LaZnAl (No. 186) by r2SCAN-L (remark: doubtful: the average over energy may be far from the value at the Fermi level itself, and can even change the other way) -> electronic DOS in a window of about ±0.2 eV centered on the Fermi energy 0.167 states/eV per atom
La2Ru2CPb2 (No. 12), at 0.5 GPa by AM05 -> electronic DOS in a window of about ±0.2 eV centered on the Fermi energy 0.588 states/eV per atom